Compound & Space group & Case & Method & Remark & Result \\
\hline
Nb$_2$C(0001) surface & No. 164 & - & r2SCAN & - & surface energy per unit area 2.62 J/m² \\
Mn2InTaO6 & R3 & - & r2SCAN+U & - & average volume per atom 11.9 Å3/atom \\
Ba3Mg4Ru2 & I4/mcm & - & r2SCAN+rVV10 & - & maximum local magnetic moment 0.97 μ_B; magnetisation μ$_{0M}$ 0.00 T; absolute value of the spin polarization at E$_F$ 0.00 %; FM stabilisation energy against the most favourable competing order -27 meV per magnetic atom \\
Ta$_2$Ga$_5$Al & No. 115 & - & r2SCAN+rVV10 & - & net magnetic moment μ 0.00 μB/atom \\
Ni2IrPt & P4/mmm & (103) surface & r2SCAN & - & surface energy per unit area 2.25 J/m² \\
CaHfO3 & Im-3 & - & r2SCAN & - & bulk modulus K 177 GPa \\
BaLuCuS$_3$ & No. 63 & - & HSE06 & - & computed energy band gap 2.07 eV \\
D024 HfPd$_3$ & - & - & r2SCAN & - & G-modulus 90 GPa; E-modulus 235 GPa \\
Nd2CuGa3 & Imm2 & - & r2SCAN & - & average volume per atom 22.0 Å3/atom \\
BaTa$_2$O$_6$(100) surface & No. 225 & - & r2SCAN & - & surface energy per unit area 1.11 J/m² \\
Mn$_4$FeGeB$_2$ & No. 140 & - & r2SCAN & - & maximum local magnetic moment 2.62 μ_B; magnetisation μ$_{0M}$ 1.65 T; absolute value of the spin polarization at E$_F$ 26 %; FM stabilisation energy against the most favourable competing order 23 meV per magnetic atom \\
CdZn2BeTe4 & Pmc21 & interstitial H & the study of a defect (r2SCAN+rVV10, against HSE06's band edges) & - & defect formation energy (DFE) with E$_F$ at the center of the band gap, under defect-favoring growth conditions 1.68 eV \\
Cu$_2$Au$_5$(201) surface & No. 15 & - & r2SCAN & - & surface energy per unit area 0.96 J/m² \\
Co$_2$RuAl$_3$ & No. 164 & - & r2SCAN & - & average volume per atom 12.0 Å3/atom \\
Ti$_2$Fe$_4$GeSi(001) surface & No. 123 & non-spin-polarized & PBEsol & may be polar & surface energy per unit area 3.16 J/m² \\
Ag$_6$Ge$_2$SiS$_9$ & No. 9 & - & r2SCAN+rVV10 & - & net magnetic moment μ 0.00 μB/atom \\
SrCu$_7$O$_{12}$ & No. 204 & - & r2SCAN & - & bulk modulus K 193 GPa \\
Y$_2$V$_2$Si$_3$O$_{12}$ & No. 15 & - & r2SCAN+U+rVV10 & - & maximum local magnetic moment 1.46 μ_B; magnetisation μ$_{0M}$ 0.00 T; FM stabilisation energy against the most favourable competing order -5 meV per magnetic atom \\
Cs$_2$Cu$_2$TiGeO$_6$(10$\bar{2}$) surface & No. 11 & - & r2SCAN+rVV10 & about 0.3 eV more on a face of like energy & semilocal electron affinity χ = E$_{vac}$ − E$_C$ 2.00 eV; E$_{vac}$ − E$_{VBM}$ (semilocal DFT) 4.37 eV \\
Ba$_2$HfZrN$_4$(102) surface & No. 129 & - & r2SCAN & - & surface energy per unit area 1.17 J/m² \\
Zr$_6$RuSn$_2$ & No. 189 & - & r2SCAN & - & net magnetic moment μ 0.00 μB/atom \\
Tl$_9$GaTi$_3$O$_{12}$(010) surface & No. 4 & - & r2SCAN & - & surface energy per unit area 0.17 J/m² \\
ScAl & No. 63 & - & r2SCAN & the magnetic order is undecided & net magnetic moment μ 0.21 μB/atom \\
La$_3$MgAlS$_7$ & No. 173 & - & r2SCAN+rVV10 & - & G-modulus 33 GPa; E-modulus 83 GPa \\
ThHf$_2$N$_2$(01$\bar{1}$2) surface & No. 166 & - & r2SCAN & - & WF 3.48 eV \\
Na$_3$TaO$_4$ & No. 217 & - & HSE06 & - & computed energy band gap 6.42 eV \\
BaCuMgInSe4 & I-4 & - & r2SCAN & - & shallow-donor binding energy in the hydrogenic effective-mass approximation 22.9 meV; donor Bohr radius 27.5 angstrom; effective static dielectric constant seen by a point charge 11.4 \\
Li$_2$MgGeSe$_4$ & No. 31 & - & derived from HSE06, and from the study of doping limits (r2SCAN+rVV10, against HSE06's band edges) & - & energy span from the hole-doping limit to the electron-doping limit 0.85 eV \\
Er5Pd2Cu2 & I4/mmm & - & r2SCAN & 4f moments left out; the magnetic order is undecided & net magnetic moment μ 0.14 μB/atom \\
Zr2Cu2Ga3 & Cmcm & - & r2SCAN & - & formation energy per atom -0.51 eV per atom \\
Si15C13O4 & I-4m2 & - & r2SCAN+rVV10 & - & average volume per atom 10.1 Å3/atom \\
BaSrCa$_5$Bi$_2$SiO$_6$ & No. 42 & - & r2SCAN & with most of the surface rearranged & fraction of the Wulff shape covered by the predominant {hkl} family 48 % \\